Compound; Case; Functional; Remark; ΔE relative to the polar Pca2_1 phase [meV per formula unit]
monoclinic Hf₀.₅Zr₀.₅O₂ (P21/c) with uncompensated O vacancies on 3.12% of O sites; stress-free, one quasi-random Hf16Zr16O62 cell; HSE06 on r2SCAN+rVV10 geometries; not checked against measurements; -53.4
Sc-doped antipolar orthorhombic Pbca Hf₀.₅Zr₀.₅O₂ with 12.5% Sc on the cation sites and 3.12% charge-compensating O vacancies on the O sites; stress-free, one quasi-random Hf14Zr14Sc4O62 cell; r2SCAN; not checked against measurements; -3.6
La,Ta co-doped antipolar orthorhombic Pbca ZrO₂ with 12.5% La and 12.5% Ta on the cation sites; stress-free, one quasi-random Zr24La4Ta4O64 cell; LDA; "not checked against measurements; the polar phase is strongly distorted"; -3.2
6.25 cat.% Al + 3.12 cat.% Ce co-doped tetragonal Hf₀.₅Zr₀.₅O₂ (P42/nmc) with compensating O vacancies on 1.56% of O sites; stress-free, one quasi-random Zr15Hf14Al2CeO63 cell; PBEsol; "the same calculation in r2SCAN+rVV10 missed its lab check; the tetragonal cell is distorted, and is tetragonal only on average"; -14.8